DFT results

GeTiO3, substitutional Bi impurity at the Ge site in a sheet, 1/6 substitution by DFT (PBEsol) → net spin moment of the cell 1 μB, largest spin moment on one atom 0.112 μB
monoclinic Ti2GeO6 in C2 by DFT (PBEsol) (remark: doubtful) → lattice constant a 9.242 Å, lattice constant c 5.949 Å, mean distance from Ge to its 4 nearest neighbours 1.750 Å
3C-SiC in F-43m, (110) surface, 9.2 Å film, hydrogen-capped by HSE06@PBE → electron affinity 2.70 eV
orthorhombic Zn5SSe3Te in Imm2, (010) face, t_film = 8.0 Å by DFT (PBE) (remark: doubtful: it includes the strain energy of another functional's geometry) → surface energy 0.35 J/m²
Ca2CuO3 in Immm, (001) surface, 18.1 Å film by r2SCAN+D3(BJ) → work function 2.66 eV
CaSb2 in P21/m by PBE+D3(BJ) → density of states within about 0.2 eV of the Fermi level 0.340 states/eV per atom
cubic SrPbNb2O6 in Fm-3m, substitutional Sb impurity at the Pb site, 1/4 substitution by DFT (PBEsol) (remark: doubtful: the cell's symmetry or starting geometry may have kept it from a lower structure) → density of states within about 0.4 eV of the Fermi level 0.356 states/eV per atom
orthorhombic W4GeSi7 in Amm2 by DFT-LDA → density of states within about 0.4 eV of the Fermi level 0.145 states/eV per atom